Simulation summary

When the first activated complex in the rupture of the Ge-O bond of the GeO2 model cluster Ge(OGeH3)2(OH)-OGeH3 by the F⁻ anion in aqueous medium (3 further explicit waters, etchant at 1 mol/L, associative path; at this point: Ge-F forms) is calculated with ωB97M-V/SMD//B3LYP-D4, the Ge-O Wiberg bond order (bond to the leaving group) is 0.72, the intrinsic atomic orbital charge on the central Ge is 1.71 e, the intrinsic atomic orbital charge on the leaving O is -0.96 e and the Ge-F Wiberg bond order (forming bond) is 0.14. When the cleavage of the Si–O bond by H3PO4 in water for the SiF3-OSiH3 cluster model of SiO2 (associative attack at 1 molar etchant, with 2 more water molecules included explicitly) is calculated with r2SCAN-D4/SMD//B3LYP-D4 (remark: this method missed its lab check), the Gibbs energy of the reactant complex relative to the separated reactants (25 °C) is 22.4 kJ/mol, the Gibbs energy of the first intermediate relative to the separated reactants (adduct, 25 °C) is 7.6 kJ/mol, the Gibbs energy of the second transition state relative to the separated reactants (Si-O forms, 25 °C) is 41.5 kJ/mol, the Gibbs energy of the second intermediate relative to the separated reactants (adduct, 25 °C) is 20.0 kJ/mol, the Gibbs energy of the third intermediate relative to the separated reactants (adduct, 25 °C) is 22.3 kJ/mol and the Gibbs energy of the fourth transition state relative to the separated reactants (H transfer, 25 °C) is 36.1 kJ/mol. When the (Va_O–Va_O) defect complex in ordered Hf0.5Zr0.5O2 (No. 7) (first O site with 2 Hf and 1 Zr neighbours (average 2.11 Å), second O site with 2 Hf and 2 Zr neighbours (average 2.19 Å), total moment 0 μB in the +2 charge state and 1 μB in the +1 state) is calculated with hybrid DFT (HSE06), the transition level above valence band (+2/+1) is 3.85 eV and the transition level below conduction band (+2/+1) is 1.77 eV. We ran RPBE//r2SCAN+rVV10 on the reaction O-H* + O-TiCl3* → (O)2TiCl2* + HCl (later ligand exchange; following O-H* + TiCl4 → O-TiCl3* + HCl; the grafted Ti is bonded to two O and one OH of the surface) on OH-covered a-Ta2O5 with 4.7 OH nm⁻² (1.27 nm² supercell) (remark: r2SCAN+rVV10 missed its lab check on barriers; may be largely strain; one patch of a glass that a learned potential made) and found that its activation barrier is 0.42 eV and its reverse barrier (from the adsorbed products) is 0.62 eV. We ran ωB97X-D3(BJ) on gaseous WO2(C2H5)2 and found that its dipole moment is 4.48 D. We ran hybrid DFT (HSE06) on N on O's site with added H near the interface of amorphous Al2O3 on β-Ga2O3(-201) (β-Ga2O3, 3.3 Å from interface 1) (remark: one site in one model) and found that its net spin moment (charge state 0) is 0.00 μB. When the half-monolayer (2×1)-O structure on W(110), with O in threefold-coordinated hollows, after adsorbing Cl at an areal density of 14.2 × 10¹⁴ cm⁻² (1.13 nm² supercell) is calculated with rev-vdW-DF2//r2SCAN+rVV10 (remark: a rebuilt layer, which a real surface needn't reach; r2SCAN+rVV10 missed its lab check on level shifts), the work function is 5.66 eV and the change in work function from the unmodified surface is 0.39 eV. When the band of the bend of OH bonded to Si (mixed with the Si-O stretch of OH bonded to Si; motion of the slab's own bonds; the 3rd highest in wavenumber of 3 such; one mode per cell) at the reacting site before the step (O)2Hf(NEtMe)2* + H2O → (O)2Hf(NEtMe)(OH)* + HNEtMe (earlier: Hf(NEtMe)4 binds at O-H and loses NEtMe as HNEtMe, then the grafted group loses NEtMe as HNEtMe to another O-H) on amorphous SiO2 surface model (OH coverage = 4.1 nm⁻²) (1.5 nm² surface cell) is calculated with DFT-PBEsol (remark: such values missed their lab check in r2SCAN+rVV10; one small patch, and a learned potential made the glass; less sure, as it couples to atoms that were held), the harmonic wavenumber is 828 cm-1. When a C atom (in C2H5; bonded to 2 H and C, and to Ga of the surface) of reacted ZnEt2 (split into C2H5Zn (on Ga and O) and C2H5 (on Ga)) on bare β-Ga2O3(010) (coverage 0.73 per nm²) is calculated with r2SCAN+rVV10 (remark: the surface is metastable, as it has a lower form; other products may be lower), the bond length C-H is 1.09 Å, the bond length C-C is 1.54 Å, the bond length C-Ga (to the surface) is 1.96 Å and the height above the adsorbate-free surface's top heavy atom is 1.7 Å. When an In atom (with a share of the trapped electrons; neighbours O at 2.07, 2.13 and 2.21 Å; nearest metal In at 2.84 Å; 1.78 Å from the defect) at an O vacancy with one H 4.2 Å away (charge -1; as H on metal; the missing O was bonded to 2 In and 1 Zn; the metals nearest to the vacant site are In at 1.6 Å, In at 1.8 Å, Zn at 2.2 Å, Zn at 2.6 Å and In at 3.4 Å) in low-density amorphous InGaZnO4 (5.24 g/cm³) is calculated with HSE06 ΔSCF on r2SCAN geometries (remark: not checked against measurements; a learned potential made the glass; metals trap two of the electrons, and in HSE06 such forms are almost never as stable as charge +1; without the cell's charged background, about 0.2 eV higher per unit of positive charge), the core-level In 3d binding-energy shift (relative to its element's mean in the defect-free film) is -0.17 eV. When a Zn atom (bonded to 4 O; 3.50 Å from the defect) at interstitial H (charge -1; as a hydroxyl; nearest metals Zn at 2.4 Å, Ga at 2.4 Å, Zn at 2.5 Å, Zn at 2.6 Å and Ga at 2.6 Å) in amorphous 1:3:6 indium-gallium-zinc oxide is calculated with HSE06 on r2SCAN geometries (remark: such values missed their lab check; a learned potential made the glass; metals trap two of the electrons, and in HSE06 such forms are almost never as stable as charge +1; includes a lasting rearrangement of the glass), the quadrupole coupling C_Q of ⁶⁷Zn is 34.2 MHz. When InAlP2 (P-4m2) with Be on 12.5% of the Al sites (1.4×10²¹ cm⁻³) (ordered alloy, periodic array of neutral dopants, at the undoped r2SCAN lattice, no spin-orbit coupling) is calculated with DFT (r2SCAN) (remark: not checked against measurements), the number of free holes per dopant is 1. When a freestanding (011)-oriented ZrO2 thin film 10 cation layers thick, cut from the ferroelectric orthorhombic Pca2_1 phase (polar axis [001], no adsorbates) is calculated with PBEsol on r2SCAN+rVV10 geometries (remark: not checked against measurements; includes the effect of the field from its faces' net charge; it may have no barrier to the lower form; only metastable), the excess energy per surface area (mean of both faces, relative to the crystal) is 1.751 J/m² and the energy relative to the bulk monoclinic (P21/c) phase is 465.9 meV per cation. We ran HSE06 on r2SCAN geometries on an O atom (bonded to 1 In and 3 Zn at 1.95 to 2.25 Å) in a-InZnO (In:Zn = 1:5) (defect-free, melt-quenched sample 3) (remark: such values missed their lab check; a learned potential made the glass) and found that its quadrupole coupling C_Q of ¹⁷O is 3.90 MHz. We ran DFT (r2SCAN) on amorphous Si2N2O with one added W atom (charge state +2, averaged over the lowest-energy site in each cell) (remark: a learned potential made the glass; the guest binds to a flaw of the glass in some cells) and found that its Bader charge of W is 1.79 e and its net spin moment is 1.3 μB. We ran PBEsol on HSE06 geometries on the (Ga_Al–Cl_O) defect complex in α-Al2O3 (charge +2, spin 1/2, about C1 symmetry, nucleus: Al with 6 O at 1.83 to 1.98 Å, 1.94 Å from the atom with the most spin) and found that its net spin on the atom (in its Voronoi cell) is -0.002 electrons.